Calculated properties

Ga3Al2As4Sb in Cm, neutral Al vacancy (next to 4 As), relative to the pure elements, supercell of 30 atoms
functional: DFT (r2SCAN)
remark: doubtful: it includes the strain energy of another functional's geometry
defect formation enthalpy ΔHf: 4.13 eV

HfZrS4 (hafnium zirconium sulfide) in P2/m, neutral antisite Zr on the Hf sublattice, relative to the pure elements, supercell of 24 atoms
functional: optB88-vdW
remark: doubtful: it includes the strain energy of another functional's geometry
defect formation enthalpy ΔHf: 0.20 eV

KFeSe2 (potassium iron selenide) in C2/c, neutral K vacancy, relative to the pure elements, supercell of 32 atoms
functional: RPBE
remark: doubtful: it includes the strain energy of another functional's geometry
defect formation enthalpy ΔHf: 2.74 eV

WP in P-6m2, neutral W interstitial, 36-atom cell, W-rich
functional: optB88-vdW
remark: doubtful: it includes the strain energy of another functional's geometry
defect formation enthalpy ΔHf: 9.65 eV

InAlSb2 in I-42d, neutral In vacancy, 32-atom cell, from the pure elements
functional: PBE+D3(BJ)
remark: doubtful
defect formation enthalpy ΔHf: 2.36 eV

NiAsP in Pca21, neutral Ni vacancy, relative to the pure elements, supercell of 24 atoms
functional: DFT (r2SCAN)
remark: doubtful: it includes the strain energy of another functional's geometry
defect formation enthalpy ΔHf: 4.02 eV

Ge5Si in Cm, neutral interstitial Li atom, in-plane biaxial strain of +1.5%, (11-20) orientation (pseudocubic {110}), 24-atom simulation cell, Ge-rich growth conditions
functional: revTPSS
remark: doubtful: it includes the strain energy of another functional's geometry
defect formation enthalpy ΔHf: -0.15 eV

Ti3W3Al2C4 (titanium tungsten aluminum carbide) in P-3m1, neutral W vacancy (3-fold site), relative to the pure elements, supercell of 48 atoms
functional: MACE-MPA-0 (machine-learned potential)
defect formation enthalpy ΔHf: 3.46 eV

ilmenite CdSnO3 in R-3, neutral Sn vacancy, 30-atom cell, from the pure elements
functional: DFT (PBE)
defect formation enthalpy ΔHf: 10.28 eV

CrO3 (chromium oxide) in Ama2, neutral O vacancy (site 1 of 3), in the oxygen-rich limit, using a cell of 32 atoms
functional: DFT (r2SCAN)
remark: doubtful: it includes the strain energy of another functional's geometry
defect formation enthalpy ΔHf: 1.09 eV

Mg2SnSiN4 in I-4, neutral antisite Si on the Sn sublattice, relative to the pure elements, supercell of 32 atoms
functional: SCAN
remark: doubtful: it includes the strain energy of another functional's geometry
defect formation enthalpy ΔHf: -2.99 eV

β-Sn3N4 in P63/m, neutral Sn vacancy, in the nitrogen-rich limit, using a cell of 28 atoms
functional: DFT (PBE)
defect formation enthalpy ΔHf: 8.50 eV

demicheleite-(Cl) (BiSCl) in Pnma, neutral Cl self-interstitial, relative to the pure elements, supercell of 24 atoms
functional: PBE+D3(BJ)
defect formation enthalpy ΔHf: 1.50 eV

sinoite (Si2N2O), neutral N vacancy, relative to the pure elements, supercell of 30 atoms
functional: DFT (PBEsol)
defect formation enthalpy ΔHf: 5.64 eV

Ge2SeTe in P3m1, neutral Ge vacancy (site 4 of 6), relative to the pure elements, supercell of 36 atoms
functional: PET-MAD-S 1.6 (machine-learned potential)
defect formation enthalpy ΔHf: -0.32 eV

WMoO6 (tungsten molybdenum oxide) in P4mm, neutral Mo vacancy, relative to the pure elements, supercell of 32 atoms
functional: DFT (PBEsol)
defect formation enthalpy ΔHf: 16.67 eV

HfZr2SiO8 in I-4, neutral Zr vacancy (4-fold site), relative to the pure elements, supercell of 24 atoms
functional: DFT (PBEsol)
defect formation enthalpy ΔHf: 16.39 eV

Cd2NF in R-3m, neutral F vacancy, relative to the pure elements, supercell of 28 atoms
functional: DFT (PBEsol)
defect formation enthalpy ΔHf: 3.99 eV

In2AlP3 in P-3m1, neutral P vacancy (next to 6 In), 24-atom cell, from the pure elements
functional: DFT (PBE)
defect formation enthalpy ΔHf: -0.16 eV

InGaAlN3 in Cm, neutral N vacancy (next to 1 Al, 1 Ga and 2 In), 36-atom cell, from the pure elements
functional: DFT-LDA
remark: doubtful: it includes the strain energy of another functional's geometry
defect formation enthalpy ΔHf: 3.10 eV

PbSnSTe in R3m, neutral Pb vacancy, 28-atom cell, from the pure elements
functional: DFT (PBEsol)
remark: doubtful
defect formation enthalpy ΔHf: 1.00 eV

Sc2ZnAl in Fm-3m, neutral Zn-on-Al antisite, 32-atom cell, from the pure elements
functional: DFT (PBEsol)
remark: doubtful
defect formation enthalpy ΔHf: 0.18 eV

GeSi2 in Cm, neutral antisite Ge on the Si sublattice (site 2 of 8), in the silicon-rich limit, using a cell of 24 atoms
functional: DFT (r2SCAN)
defect formation enthalpy ΔHf: -0.03 eV

NbWSe2Te2 in P-6m2, neutral Se vacancy, relative to the pure elements, supercell of 24 atoms
functional: DFT-LDA
remark: doubtful: it includes the strain energy of another functional's geometry
defect formation enthalpy ΔHf: 2.53 eV